According to WC, Cl at the O position in LaOH (#166) (1 in 8) has a net spin moment of the cell of 1 μB and a largest spin moment on one atom of 0.185 μB.
At the LDA+U level, Cl at the F position (site 1 of 3) in NiBiF₅ (#15) (1 in 20) (remark: not the ground state) shows a net spin moment of the cell of 8 μB and a largest spin moment on one atom of 1.772 μB.
At the DFT-PBEsol level, Cu substituting for Zn (site 5 of 5) in MgZn7SSe7 (Cm) (7.14% Cu) (remark: doubtful) shows a net spin moment of the cell of 0.432 μB and a largest spin moment on one atom of 0.128 μB.
According to DFT-PBEsol, Ge at the Nb position (8-fold site) in MgTiNb₂O₈ (#5) (1 in 4) has a net spin moment of the cell of 1 μB and a largest spin moment on one atom of 0.163 μB.
At the BEEF-vdW level, Nb at the Cd position in Ag₂CdSiS₄ (#31) (1 in 4) shows a net spin moment of the cell of 1.075 μB and a largest spin moment on one atom of 0.740 μB.
According to TASK, In substituting for Pb (site 1 of 2) in LiScPb2O6 (R3) (25% In) has a net spin moment of the cell of 1 μB and a largest spin moment on one atom of 0.265 μB.
At the LDA+U level, a neutral Li vacancy in Li2CrF6 (P42/mnm) (36-atom cell) shows a net spin moment of the cell of 7 μB and a largest spin moment on one atom of 1.929 μB.
According to r2SCAN+D3(BJ)-ATM, a neutral H interstitial defect in CsScHgF₆ (#149) (27-atom cell) has a net spin moment of the cell of 1 μB and a largest spin moment on one atom of 0.310 μB.
At the DFT-PBEsol level, Ta substituting for Ca in CaF2 (Fm-3m) (1 in 8) shows a net spin moment of the cell of 1.074 μB and a largest spin moment on one atom of 0.645 μB.
At the DFT-PBEsol level, Au at the Mg position in Mg₂AgInSe₄ (#121) (6.25% Au) (remark: doubtful: the moment doesn't fit the electron count, so bands are partly filled on this k-mesh) shows a net spin moment of the cell of 0.749 μB and a largest spin moment on one atom of 0.141 μB.
At the WC level, a neutral missing Ca atom in NaCaCoH₆ (#216) (36-atom cell) shows a net spin moment of the cell of 2 μB and a largest spin moment on one atom of 0.528 μB.
At the DFT (LDA) level, Se at the I position in rock-salt lithium iodide (1 in 27) shows a net spin moment of the cell of 1.002 μB and a largest spin moment on one atom of 0.208 μB.